Ge, vacancy–arsenic defect pair (V$_{\mathrm{Ge}}$–As$_{\mathrm{Ge}}$), at the measured lattice, charge -2, spin 1/2, about Cs symmetry, nucleus: Ge with 4 Ge at 2.45 to 2.49 Å, 4.32 Å from the atom with the most spin, mean of 2 alike / DFT-HSE06 (remark: probably depends on the cell's size; sensitive to the k-mesh; the isotropic part lacks core polarization) / isotropic ⁷³Ge hyperfine constant -9.39 MHz / uniaxial part (A∥ − A$_{iso}$)/2 of the Ge-73 hyperfine tensor -2.17 MHz
gaseous AsH2(OiPr), name: isopropoxyarsine / binary-encounter-Bethe (BEB) theory on Hartree-Fock orbitals with an ωB97M-V threshold (remark: this method missed its lab check) / peak electron-impact TICS 13.5 Å²
an N dangling bond (backed by two Si and one Ga) near the interface of Si3N4 on the polar faces of Al0.25Ga0.75N, 1.3 Å into the amorphous Si3N4 from interface 1, the metal face, (0001), of Al0.25Ga0.75N against Si3N4 / DFT-HSE06 (remark: one site in one model; the carrier is trapped on other atoms nearby; involves a charge at which the stack's own anions bond to each other; this method missed its lab check; includes rebonding) / mass-weighted atomic displacement on charge capture or emission, ΔQ (+1/0) 4.5 amu^½ Å
a single Mn adatom on Rh(111) under 1.5% of biaxial compression / DFT-PBEsol (remark: not checked against measurements) / minimum activation energy for surface diffusion by hopping 0.127 eV
ZnO, nitrogen–lithium defect pair (N$_{\mathrm{O}}$–Li$_{\mathrm{Zn}}$), most stable geometry for each charge state / DFT-r2SCAN (remark: not checked against measurements) / algebraically smallest eigenvalue of P$_{ij}$, the elastic dipole tensor, in the -1 charge state with E$_F$ at the valence-band edge (positive if the crystal expands) -2.6 eV / elastic dipole P$_{mid}$ (intermediate eigenvalue, positive for outward expansion of the crystal), charge -1, E$_F$ = VBM -1.1 eV / maximum eigenvalue of the elastic dipole tensor P$_{ij}$ for q = -1 and E$_F$ = E$_{VBM}$ (positive = expansive) -1.1 eV
NiSi2 in Fm-3m, Cu on Ni's site, rich limits set by the pure elements or spontaneous vacancies, ignoring other compounds / RPBE on r²SCAN geometries (remark: not checked against measurements) / defect formation energy of dissolved Cu, Ni-rich chemical potentials, bulk Cu reference 1.77 eV / defect formation energy of dissolved Cu, Si-rich chemical potentials, bulk Cu reference 0.83 eV
gas-phase dissociative electron attachment e⁻ + CrCp(CO)2(NO) → Cr(CO)2(NO) + Cp⁻ / ωB97M-V//ωB97X-D3(BJ) (remark: not checked against measurements; the double hybrid and the other functionals disagree; spin-contaminated) / thermochemical threshold at 0 K 2.29 eV
AlN, magnesium–carbon defect pair (Mg$_{\mathrm{Al}}$–C$_{\mathrm{N}}$), net charge 0, S = 1 spin state, roughly Cs-symmetric / DD-PBE0 on HSE06 geometries (remark: such values missed their lab check; the ground state is unsure; not corrected for spin contamination; values under 150 MHz may be the supercell's) / D$_{SS}$ 16900 MHz / magnitude of the spin-spin contribution to the fine-structure parameter E 110 MHz